Computed values

| Crystal | Space group | System | Method | Remark | top zone-centre optical mode [cm⁻¹] |
|---|---|---|---|---|---|
| GeSi2 | P3m1, trigonal | under uniaxial strain of -1% in the [0001] direction | DFT (PBEsol) | without LO-TO splitting | 486 |